Calculated properties

Compound, Symmetry, Functional, Remark, Magnetic moment [μB/atom]
Al5Sb3Te3, Pmm2, DFT (r2SCAN), -, 0.00
Ba3Fe2O6, P21/c, DFT (r2SCAN), -, 0.00
Zr6CuO, P-1, r²SCAN+rVV10, -, 0.00
B19 CdMg, -, DFT (r2SCAN), -, 0.00
Ni16O48Sr15Ta, P1, r²SCAN+U, the magnetic order is undecided, 0.01
Zr8Ge7WO32, I-4, DFT (r2SCAN), -, 0.00
AgPbSbTe3, Imm2, r²SCAN+rVV10, -, 0.00
Al9Co2Na, P6/mmm, DFT (r2SCAN), -, 0.00
La12Ni6Pb, Im-3, r²SCAN+rVV10, -, 0.00
C14 Cr2Ta, -, r²SCAN+rVV10, -, 0.00
pyrochlore O7Pt2Sm2, -, DFT (r2SCAN), 4f moments left out, 0.00
Fe2CoB2, P4/mbm, DFT (r2SCAN), -, 1.25
Fe2Ge7Lu3, Cmmm, DFT (r2SCAN), -, 0.00
Sc2Nb3Si3, Amm2, DFT (r2SCAN), -, 0.00
Ni7P2Sn, I4/mmm, DFT (r2SCAN), -, 0.03
USbSe4, P21/m, r²SCAN+rVV10, the magnetic order is undecided, 0.00